Computed values

An O atom (bonded to 3 Si at 1.76 to 1.85 Å; 1.8 Å from the defect's centre; 4.3 Å into the amorphous SiO2 from the interface) at a Si dangling bond (backed by three O) (charge +1; 3.4 Å into the amorphous SiO2 from the interface) in a stack of Si(001)–SiO2 interface was studied in HSE06 (remark: one small model of the interface), where its ground-state IAO charge of O equals -0.86 e.

ZrO2:Al,F (antipolar Pbca, Al = 3.12% of cations, F = 1.56% of anions) (stress-free, one quasi-random Zr31AlO63F cell) was studied in r2SCAN+rVV10, where its effective CN of Al equals 4.8, its mean bond length at Al sites equals 1.930 Å, its effective CN of Zr equals 6.8, its mean bond length at Zr sites equals 2.148 Å, its effective CN of O equals 3.4 and its mean bond length at O sites equals 2.138 Å.

An O atom (bonded to 4 In; 3.72 Å from the defect) at an O vacancy holding one H (charge -1; as H on metal; the missing O was bonded to 2 In and 2 Zn; nearest metals Zn at 1.8 Å, Zn at 1.9 Å, In at 2.1 Å, In at 2.5 Å and Zn at 3.6 Å) in a-In–Ga–Zn–O with cation ratio In:Ga:Zn = 4:2:3 was studied in HSE06 on r2SCAN geometries (remark: such values missed their lab check; a learned potential made the glass; it may ionize in a larger cell; metals trap two of the electrons, and in HSE06 such forms are almost never as stable as charge +1), where its ¹⁷O quadrupole coupling C_Q (eQV_zz/h) equals -1.77 MHz.

The reaction Hf(NMe2)4 → Hf(NMe2)3* + NMe2* (Hf(NMe2)4 = tetrakis(dimethylamido)hafnium) at a full inhibitor layer of butanethiol (bound by BuSH + OH* → C4H9S* + H2O; 4.1 per nm²), less one molecule per cell, on amorphous MoO3 with 4.1 × 10¹⁴ OH/cm² (model of Mo native oxide) (1.46 nm² cell, gas at 10 Pa) was studied in transition-state theory on r2SCAN+rVV10 (remark: not checked against measurements; from a constrained structure, not a true saddle; in the adsorbed product the ligand only bridges to the surface; one patch of a glass that a learned potential made; the product can fall back, so it assumes a further step that takes 1 s; with estimated vibrations), where its log10 of the net rate per site in s⁻¹ at 150 °C, ignoring competing reactions equals -5.6, its log10 of the net rate per site in s⁻¹ at 250 °C, ignoring competing reactions equals -7.7 and its log10 of the net rate per site in s⁻¹ at 350 °C, ignoring competing reactions equals -9.0.